DFT results

CH₃ loss from Si(CH₃)₂(OC(CH₃)(CHC(CH₃)(O)))* to give Si(CH₃)(OC(CH₃)(CHC(CH₃)(O)))* and CH₃* on Ru(0001)
functional: harmonic transition-state theory on optB88-vdW//rev-vdW-DF2
remark: the same calculation in rev-vdW-DF2 missed its lab check on barriers
log10 of the forward rate constant in s⁻¹ (200 °C): 9.9
log10 of the forward rate constant in s⁻¹ (300 °C): 10.4
log10 of the forward rate constant in s⁻¹ (400 °C): 10.8
log10 of the backward rate constant in s⁻¹ (300 °C, per site at unit coverages): 6.6

the reaction MoO2(acac)2* + O* → MoO2(acac)* + CH3C(O)2CHC(CH3)O* on Mo(321), acac: acetylacetonate
functional: harmonic transition-state theory on RPBE//rev-vdW-DF2
remark: the barrier may be far too high, as the path may not begin at the reactant's lowest pose; only an estimate, as no saddle converged
log10 of the forward rate constant in s⁻¹ (200 °C, per site at unit coverages): -10.3
log10 of the forward rate constant in s⁻¹ (300 °C, per site at unit coverages): -6.4
log10 of the forward rate constant in s⁻¹ (400 °C, per site at unit coverages): -3.6
log10 of the backward rate constant in s⁻¹ (300 °C, per site at unit coverages): -10.4